First-principles data

## interstitial H near the interface of nitrided SiO2 on 4H-SiC(11-20), 3.8 Å into the 4H-SiC from interface 2, bonded to 1 C + 1 Si at charge +1, bonded to 3 Si at charge -1
r²SCAN results
remark: one site in one model; the same calculation in HSE06 missed its lab check
+1/-1 CTL referenced to the 4H-SiC VBM: 1.40 eV